DFT results

Q: What does RPBE//rev-vdW-DF2 give for the reaction Mo(cyclo[CCHCHCHCHCH])* → Mo* + cyclo[CCHCHCHCHCH]* on Mo(321) precovered with 7.2 C per nm² (slab cell with a surface area of 1.11 nm²) (remark: this method puts whole depositions too far uphill; the surface itself rearranges; the layer rearranges into a higher form than its reference, and a lower one may exist)?
A: The reaction energy (each species adsorbed separately) is -0.26 eV.

Task: estimate the optB88-vdW//rev-vdW-DF2 result for the reaction HCOO* → HCO* + O* on Ru(0001) (remark: not checked against measurements).
Answer: reaction energy (each species adsorbed separately) -0.09 eV

Task: estimate the rev-vdW-DF2 result for the reaction CH3CN* + O* → CH2CN* + OH* on W(110) (remark: not checked against measurements).
Answer: reaction energy (each species adsorbed separately) 1.59 eV

Task: estimate the RPBE//rev-vdW-DF2 result for the reaction Al(acac)(CH3)* → Al(acac)* + CH3* on Rh(211) (acac: acetylacetonate) (remark: this method puts whole depositions too far uphill).
Answer: reaction energy (each species adsorbed separately) -0.52 eV

Task: estimate the optB88-vdW//r2SCAN+rVV10 result for the reaction C4H10O3P* + H* → BuPO3H2 at a full inhibitor layer of butylphosphonic acid (bound by BuPO3H2 + OH* → PC4H10O3* + H2O; 5.4 per nm²) on OH-terminated amorphous Al$_2$O$_3$ (7.2 OH nm⁻²) (in-plane cell area 1.11 nm²) (remark: r2SCAN+rVV10 missed its lab check on layers' densities and losses; one patch of a glass that a learned potential made; other bonds change too; the slab has a lower form).
Answer: reaction energy (to the separated products) 0.96 eV

Task: estimate the r2SCAN+rVV10//rev-vdW-DF2 result for the reaction SiH2Cl2* → SiHCl2* + H* on Ni/Si-terminated NiSi(111) precovered with 1.9 acac per nm² (1.54 nm² cell, acac: acetylacetonate) (remark: not checked against measurements).
Answer: reaction energy (each species adsorbed separately) -1.06 eV

Task: estimate the RPBE//rev-vdW-DF2 result for the reaction Me-amd* → CH3NC(CH3)NCH2* + H* on Al-terminated RuAl(100) (Me-amd: N,N'-dimethylacetamidinate) (remark: not checked against measurements).
Answer: reaction energy (each species adsorbed separately) 0.48 eV